With r2SCAN+rVV10, we obtain for the reaction Cl* + aniline → NHPh* + HCl on α-cristobalite SiO2(101) with 4.9 Cl per nm² (1.63 nm² cell) a Bader partial charge on the reacting Si atom in the transition-state structure of 3.29 e, a Bader partial charge on the reacting Cl atom in the transition-state structure of -0.74 e, a Bader partial charge on the reacting N atom in the transition-state structure of -1.42 e and a Bader partial charge on the reacting H atom in the transition-state structure of 0.49 e.